Simulation summary

Within r2SCAN+rVV10, an isolated P adatom on the bare TiN(100) surface (remark: the program warned about an electronic state) is found to have a distance to the nearest N atom (at its lowest site) of 1.75 Å, a height above the clean surface's outermost atom (at its lowest site) of 1.56 Å, a Bader charge (at its lowest site) of -0.13 e and a magnitude of its Hirshfeld spin moment (at its lowest site) of 0.00 μB.
Within r2SCAN+rVV10, Cu/β-Si3N4(0001) (single adatom, clean surface) (remark: the surface is metastable, as it has a lower form) is found to have a distance to the nearest N atom (at the easiest hop's saddle) of 1.89 Å, a height above the clean surface's outermost atom (at the easiest hop's saddle) of 0.73 Å, a Bader charge (at the easiest hop's saddle) of 0.38 e and a magnitude of its Hirshfeld spin moment (at the easiest hop's saddle) of 0.27 μB.